Simulation summary

Crystal	Space group	Theory	Result
Cs3PuO4(OH)2·H2O	P2_1/c	r²SCAN	shortest O–H bond length 0.97 Å; shortest Pu–O bond length 1.87 Å; shortest Cs–O bond length 3.01 Å
AgIn2Te3At	Cm	r²SCAN+rVV10	shortest Ag–Te bond length 2.72 Å; shortest In–Te bond length 2.78 Å; shortest In–At bond length 2.85 Å
Ca5Cd3Br16	Cm	r²SCAN+rVV10	shortest Cd–Br bond length 2.77 Å; shortest Ca–Br bond length 2.85 Å
MnAu4Al	C2/m	r²SCAN	shortest Au–Al bond length 2.69 Å; shortest Mn–Au bond length 2.76 Å
Ca2Au4Al3	Cmce	r²SCAN	shortest Au–Al bond length 2.59 Å; shortest Ca–Au bond length 3.10 Å
Zn2ZrF8	C2/m	r²SCAN	shortest Zn–F bond length 1.95 Å; shortest Zr–F bond length 2.02 Å
Co3Mn3Nb2O16	P1	r²SCAN+U	shortest Co–O bond length 1.86 Å; shortest Mn–O bond length 1.86 Å; shortest Nb–O bond length 1.88 Å
ordered FrMg0.5Zn1.5F6	R-3m	r²SCAN	shortest Zn–F bond length 1.92 Å; shortest Mg–F bond length 1.98 Å; shortest Fr–F bond length 3.16 Å
SrNb6Sn6	P6/mmm	r²SCAN	Nb–Nb nearest-neighbor distance 2.91 Å; shortest Nb–Sn bond length 2.94 Å; shortest Sr–Sn bond length 3.10 Å
AgHg2GaTe4	I-42m	r²SCAN+rVV10	shortest Ga–Te bond length 2.63 Å; shortest Ag–Te bond length 2.78 Å; shortest Hg–Te bond length 2.82 Å
ZrNb3Al2C2	P3m1	r²SCAN	shortest Nb–C bond length 2.19 Å; shortest Zr–C bond length 2.27 Å; shortest Nb–Al bond length 2.87 Å
V6FeGe	Pm-3	r²SCAN	V–V nearest-neighbor distance 2.28 Å; shortest V–Fe bond length 2.61 Å; shortest V–Ge bond length 2.64 Å
VRh3Zn2	Cmmm	r²SCAN	shortest V–Rh bond length 2.51 Å; shortest Rh–Zn bond length 2.58 Å
SrInPuBr6	P-31c	r²SCAN+rVV10	shortest Pu–Br bond length 2.88 Å; shortest Sr–Br bond length 3.04 Å; shortest In–Br bond length 3.25 Å
MgMn3Se4	Pmn2_1	r²SCAN+rVV10	shortest Mn–Se bond length 2.51 Å; shortest Mg–Se bond length 2.56 Å
CuAgAu6	P4/mmm	r²SCAN	Au–Au nearest-neighbor distance 2.81 Å; shortest Cu–Au bond length 2.81 Å; shortest Ag–Au bond length 2.90 Å
Fe5Pt	P4/mmm	r²SCAN	Fe–Fe nearest-neighbor distance 2.47 Å; shortest Fe–Pt bond length 2.64 Å
BaRh2Si2	I4/mmm	r²SCAN	shortest Rh–Si bond length 2.35 Å; shortest Ba–Si bond length 3.47 Å
DyAl3	P6_3/mmc	r²SCAN	Al–Al nearest-neighbor distance 2.74 Å; shortest Dy–Al bond length 2.96 Å
La3Y2In3	Immm	r²SCAN	shortest Y–In bond length 3.17 Å; shortest La–In bond length 3.41 Å
Sc6Sb2P	P-62m	r²SCAN	shortest Sc–P bond length 2.68 Å; shortest Sc–Sb bond length 2.93 Å
RbMgCdF6	C2/m	r²SCAN	shortest Mg–F bond length 1.92 Å; F–F nearest-neighbor distance 2.03 Å; shortest Cd–F bond length 2.15 Å; shortest Rb–F bond length 2.74 Å
Fe2RhAu	P4/mmm	r²SCAN	shortest Fe–Au bond length 2.69 Å; shortest Fe–Rh bond length 2.69 Å
Y2Sc2Ge2C	I4/mmm	r²SCAN	shortest Sc–C bond length 2.20 Å; shortest Y–C bond length 2.49 Å; shortest Sc–Ge bond length 2.98 Å